First-principles data

CoGaSb2 (P21/c) was studied in r2SCAN+rVV10, where its density equals 7.87 g/cm³, its energy above competing phases equals 115 meV/atom, its cohesive energy equals 3.47 eV/atom and its states at Fermi level equals 0.16 per eV per atom. Within DFT (r2SCAN), Sr2AgF7 (P2_1/c, monoclinic) is found to have a density of 4.81 g/cm³, an energy above competing phases of 15 meV/atom and a cohesive energy of 4.28 eV/atom. Y2GeTe4 (Imma, orthorhombic) was studied in r2SCAN+rVV10, where its density equals 5.62 g/cm³, its energy above competing phases equals 79 meV/atom and its cohesive energy equals 4.40 eV/atom. Within DFT (r2SCAN), FeCoSb (F-43m, cubic) is found to have a density of 8.15 g/cm³, an energy above competing phases of 139 meV/atom, a cohesive energy of 4.01 eV/atom and a states at Fermi level of 0.21 per eV per atom. Within r2SCAN+rVV10, ScBi3As4 (Pm, monoclinic) is found to have a density of 7.68 g/cm³, an energy above competing phases of 47 meV/atom, a cohesive energy of 3.40 eV/atom and a states at Fermi level of 0.09 per eV per atom. Within DFT (r2SCAN), Ca3TiOS4 (P4/mmm, tetragonal) is found to have a density of 3.02 g/cm³, an energy above competing phases of 240 meV/atom and a cohesive energy of 5.05 eV/atom. Ti4C (Cmmm) was studied in DFT (r2SCAN), where its density equals 4.49 g/cm³, its energy above competing phases equals 113 meV/atom, its cohesive energy equals 5.61 eV/atom and its states at Fermi level equals 0.85 per eV per atom. MgZn2BeTe4 (I-4, tetragonal) was studied in DFT (r2SCAN), where its density equals 4.96 g/cm³, its energy above competing phases equals 28 meV/atom and its cohesive energy equals 2.83 eV/atom.